Simulation summary

We ran r²SCAN+U on AcNiO2F (space group I4/mcm) and found that its ΔEf is -2.84 eV atom⁻¹. When NaVF3 (space group Pnma) is calculated with DFT-PBE, the ΔEf is -2.58 eV atom⁻¹. When CdZn3Te4 (space group I-42m) is calculated with DFT-HSE06, the ΔEf is -0.61 eV atom⁻¹. We ran DFT-r2SCAN on RaMg2As2 (space group P-3m1) and found that its ΔEf is -1.08 eV atom⁻¹. When GdLuGa2Al4 (space group P4/mmm) is calculated with DFT-r2SCAN, the ΔEf is -0.45 eV atom⁻¹. We ran DFT-HSE06 on Rb2KAlF6 (space group Fm-3m) and found that its ΔEf is -3.30 eV atom⁻¹. When Y2NCl3 (space group P21/m) is calculated with DFT-HSE06, the ΔEf is -2.29 eV atom⁻¹. When Mn3CoSb2 (space group R3m) is calculated with DFT-r2SCAN, the ΔEf is -0.16 eV atom⁻¹. When V2TeO6 (space group C2/c) is calculated with r²SCAN+rVV10, the ΔEf is -2.13 eV atom⁻¹. We ran DFT-r2SCAN on K2AuO (space group Pnnm) and found that its ΔEf is -0.92 eV atom⁻¹. We ran DFT-r2SCAN on Na3MnPO (space group P4/nmm) and found that its ΔEf is -0.96 eV atom⁻¹. We ran r²SCAN+D4 on AsCl5 (space group R3m) and found that its ΔEf is -0.60 eV atom⁻¹. When Cs2NiH4 (space group I4/mmm) is calculated with DFT-r2SCAN, the ΔEf is -0.25 eV atom⁻¹. When Rb2KInCl6 (space group Fm-3m) is calculated with r²SCAN+rVV10, the ΔEf is -1.98 eV atom⁻¹. We ran r²SCAN+U on FeSiF6 (space group C2) and found that its ΔEf is -3.09 eV atom⁻¹. When Mg3CoNi2 (space group Fd-3m) is calculated with DFT-r2SCAN, the ΔEf is -0.08 eV atom⁻¹. When Li2BeSi (space group F-43m) is calculated with DFT-PBE, the ΔEf is -0.17 eV atom⁻¹. We ran DFT-PBE on MgFe2F6 (space group C2/m) and found that its ΔEf is -2.44 eV atom⁻¹. We ran DFT-r2SCAN on FeNb2O6 (space group P42/mnm) and found that its ΔEf is -2.57 eV atom⁻¹. We ran r²SCAN+rVV10 on LaSF (space group P4/nmm) and found that its ΔEf is -3.50 eV atom⁻¹. When Li3ScCl6 (space group C2/m) is calculated with DFT-PBE, the ΔEf is -1.97 eV atom⁻¹. When CaF2 (space group P63/mmc) is calculated with DFT-HSE06, the ΔEf is -3.86 eV atom⁻¹. As measured, CaF2 (fluorspar, Fm-3m) has a formation enthalpy of -1214 kJ/mol. When Nb6O12I7 (space group C2/m) is calculated with r²SCAN+rVV10, the ΔEf is -2.11 eV atom⁻¹. When RbZr2S4 (space group P21/m) (NSP calculation) is calculated with r²SCAN+rVV10, the ΔEf is -1.86 eV atom⁻¹. We ran HSEsol on Cs2SrBr2Cl2 (space group I4/mmm) and found that its ΔEf is -2.27 eV atom⁻¹. We ran DFT-PBE on ScNiSn (space group Pnma) and found that its ΔEf is -0.63 eV atom⁻¹. We ran r²SCAN+U+rVV10 on LiFe2O3 (space group P2) and found that its ΔEf is -1.73 eV atom⁻¹. We ran DFT-PBE on KLa(CO3)2 (space group Pmc21) and found that its ΔEf is -2.15 eV atom⁻¹. We ran DFT-r2SCAN on GdAlO3 (space group I4/mcm) and found that its ΔEf is -3.56 eV atom⁻¹. In the lab, GdAlO3 (perovskite, Pnma) shows a formation enthalpy of -1785 kJ/mol, or -3.7001 eV/atom (298 K). We ran DFT-r2SCAN on K2LiNbO4 (space group Cmc21) and found that its ΔEf is -2.44 eV atom⁻¹. We ran DFT-PBE on YSc2O4 (space group Cmcm) and found that its ΔEf is -3.35 eV atom⁻¹. We ran r²SCAN+U on BiCrO3 (space group Fd-3m) and found that its ΔEf is -1.69 eV atom⁻¹.